| compound | system | functional | remark | free-surface segregation energy from a substitutional site in bulk Cu (negative if bound) (solute on the Cu fracture surface) [eV] |
|---|---|---|---|---|
| Si at the Cu(111)/TaN(0001) coincidence interface with N-terminated WC-type TaN | area per solute 0.66 nm², supercell with 4:3 surface cells, rotation angle 30°, in-plane strains in TaN of -0.6% and -0.6% | DFT (r2SCAN) | not checked against measurements; an idealized interface, with no sites tried inside the TaN; the fracture surfaces are metastable | -0.44 |